With HSE06 hybrid DFT, we obtain for KTlBiF$_{6}$ (space group P3, no. 143) a calculated direct band gap of 3.85 eV and a calculated E$_{g}$ (with SOC) of 3.32 eV.
With PBEsol+DMFT at 600 K with a fixed double counting, paramagnetic, we obtain for CrRu$_{3}$ (space group P6$_{3}$/mmc, no. 194) (double counting: fixed, bands: pbesol, kelvin: 600) an energy gap from paramagnetic DMFT of 0.0 eV, a mass enhancement m*/m from DFT+DMFT of 1.26, a Sommerfeld constant per formula unit calculated within DMFT of 13.9 mJ/(mol K²), a maximum persistent local moment μ$_{loc}$ (one Cartesian component, paramagnetic DMFT) of 0.50 μ_B and a largest DMFT instantaneous local moment m$_{inst}$ along the spin quantisation axis of 2.16 μ_B.
Calculations on InCrMo$_{2}$O$_{6}$ (space group R3, no. 146) with derived from the RPA on the spins' coupling (on r2SCAN+U's orbitals) yield a RPA energy of the ferromagnetic state relative to the most stable antiparallel order of 182 meV per magnetic atom.
With r2SCAN+U, we obtain for nickel ferrite (NiFe$_{2}$O$_{4}$) (space group Pmma, no. 51) a V/N of 10.5 Å³/atom.
Experiment gives GeP (tetragonal high-pressure phase (distorted NaCl), quenched, I4mm) a density of 4.9 g/cm³ (X-ray density). Calculations on germanium phosphide (GeP) (space group Fm-3m, no. 225) with r2SCAN+rVV10 yield a density of 5.09 g/cm3, a decomposition energy (negative if stable) of 141 meV per atom, a crystal binding energy relative to isolated atoms of 3.68 eV/atom and a DOS(E$_{F}$) of 0.26 per eV per atom.
With r2SCAN+rVV10, we obtain for V2AlAs3 (space group P21) a magnetization M of 0.00 Bohr magnetons per atom.
With r2SCAN meta-GGA, we obtain for InRhTiO$_{5}$ (space group P2$_{1}$/c, no. 14) a formation energy of -2.09 eV/atom.
With r2SCAN meta-GGA, we obtain for CoPd$_{3}$Cu$_{4}$ (space group Im-3m, no. 229) a V/N of 12.9 Å³/atom.
With GGA-PBEsol, we obtain for NbVMn$_{4}$ (space group F-43m, no. 216) a formation energy of -0.10 eV/atom.
Calculations on MoAu5P4 (space group P4/mmm) with r2SCAN+rVV10 yield a V/N of 17.3 Å³/atom.
With r2SCAN+U, we obtain for Mn(BF4)2 (space group Pnma) (remark: the magnetic order is undecided) a largest atomic magnetic moment of 4.33 μ_B, a magnetic polarization J of 0.00 T and an energy advantage of parallel spin alignment over the best alternative arrangement of 0.0 meV per magnetic atom.
With r2SCAN meta-GGA, we obtain for CaFeCo8Si4 (space group I4/mcm) a density of 6.55 g/cm3, a crystal binding energy relative to isolated atoms of 4.82 eV/atom and a DOS(E$_{F}$) of 0.326 per eV per atom.
With r2SCAN meta-GGA, we obtain for PdPt$_{2}$Au (space group P4/mmm, no. 123) a V/N of 15.7 Å³/atom.
Calculations on Ni$_{2}$HfO$_{4}$ (space group Pnma, no. 62) with r2SCAN+U yield a largest atomic magnetic moment of 1.65 μ_B, a magnetic polarization J of 0.00 T and an energy advantage of parallel spin alignment over the best alternative arrangement of -8 meV per magnetic atom.
Calculations on SrCoMoN3 (space group Pna21) with r2SCAN meta-GGA yield a formation energy of -0.57 eV/atom.
Calculations on BiCuVO$_{4}$(O$_{2}$) (space group P2$_{1}$/c, no. 14) with r2SCAN+rVV10 (remark: the magnetic order is undecided) yield a magnetization M of 0.11 Bohr magnetons per atom.